DFT results

compound & symmetry & case & functional & remark & result \\
\hline
Ca2Pt4ZnSi3 & P-4m2 & neutral Pt vacancy (site 1 of 3), 40-atom cell & SOGGA & - & density of states within about 0.4 eV of the Fermi level 0.491 states/eV per atom \\
Mg₃HgS₄ & P4̄3m & Na-on-Mg substitution, 1 in 12 & r2SCAN+D3(BJ) & - & substitution energy 2.8 eV \\
MgSn₂O₃ & Pmm2 & freestanding sheet, 1 layer & rVV10 & doubtful & electron affinity 2.0 eV \\
Cu₃ZnAl₂ & Imma & neutral Al-on-Zn antisite, 24-atom cell & DFT (r2SCAN) & - & mean outward shift of the defect site's first shell of neighbours -0.012 Å; largest shift of a host atom 0.019 Å \\
TiCo₂Al₃ & P4/mmm & neutral Co vacancy, 24-atom cell & DFT (r2SCAN) & - & density of states within about 0.4 eV of the Fermi level 0.573 states/eV per atom \\
BaNb₄O₆ & P4/mmm & H-on-O substitution (6-fold site), 1 in 24 & DFT (r2SCAN) & - & density of states within about 0.4 eV of the Fermi level 0.222 states/eV per atom \\
Pt₂Se₃Te & P2/m & neutral Te vacancy, 24-atom cell & optB86b-vdW & - & density of states within about 0.4 eV of the Fermi level 0.340 states/eV per atom \\
Y₆AuSe₅ & C2/m & P-on-Se substitution (site 3 of 3), 20% P & DFT-LDA & - & density of states within about 0.4 eV of the Fermi level 0.434 states/eV per atom \\
CaRu₂C₂(100) & I4/mmm & 5.7 Å film & hybrid DFT (HSE06) & - & calculated band gap 0.0 eV \\
Ga₂Ge₂O₇ & P2₁/c & Bi-on-Ge substitution, 1 in 8 & GW (G0W0@r2SCAN) & doubtful & calculated widest gap near the Fermi level 2.036 eV \\
Au4AlP10 & R3m & - & LAK & - & density of states within about 0.4 eV of the Fermi level 0.202 states/eV per atom \\
Sr₂Pt₃NiAl₄ & P4̄m2 & neutral Al vacancy (site 2 of 3), 30-atom cell & DFT (r2SCAN) & - & mean outward shift of the defect site's first shell of neighbours 0.084 Å; largest shift of a host atom 0.098 Å \\
Ta7NbN6 & C2/m & - & DFT (r2SCAN) & - & formation energy -1.1 eV/atom \\
MgZnBi & - & freestanding sheet & DFT (r2SCAN) & - & lattice constant a 4.742 Å; height between the outermost atoms 4.658 Å \\
Zn₄STeSe₂ & Pm & - & GW (G0W0@PBE) & - & median energy of the optical transitions 6.264 eV \\
Sn2AsTe & R-3m & (11-20) surface, 8.4 Å film & DFT (PBEsol) & - & work function 4.6 eV \\
Zr₃Cr₈Al & P3m1 & neutral Cr vacancy (site 2 of 4), 36-atom cell & DFT (r2SCAN) & - & density of states within about 0.4 eV of the Fermi level 0.946 states/eV per atom \\
CuAl₁₁(100) & C2/m & 21.7 Å film & DFT (r2SCAN) & - & calculated band gap 0.0 eV \\
Sc₆PtSe₂(101̄0) & P6̄2m & 19.4 Å film & DFT (r2SCAN) & - & mean distance to the nearest neighbour 2.762 Å; distance between the film's outermost nuclei 17.59 Å; shortest distance between two atoms 2.587 Å \\
ScTlGeBr6 & P312 & Pb substituting for Tl, 1 in 6 & DFT (r2SCAN) & - & net spin moment of the cell 1 μB; largest spin moment on one atom 0.116 μB \\
Y₃PtIn₃Sn₂ & - & film with its surfaces parallel to the (101̄0) planes, about 13 Å thick (on the ordered crystal's own axes), with Si for the outermost Sn & DFT (r2SCAN) & - & density of states within about 0.2 eV of the Fermi level 0.347 states/eV per atom \\
Fe₂MnGeN & I4/mcm & - & DFT (PBEsol) & - & magnetic moment 0.2 μB/atom \\
Nb₄AlSiC₂ & P6̄m2 & In-on-Si substitution, 1 in 4 & DFT (PBEsol) & - & density of states within about 0.4 eV of the Fermi level 0.402 states/eV per atom \\
Ba₂Au₂Al₆Si₃ & I4mm & neutral Al vacancy (4-fold site), 26-atom cell, from the pure elements & vdW-DF2 & doubtful: it includes the strain energy of another functional's geometry & formation energy -0.2 eV \\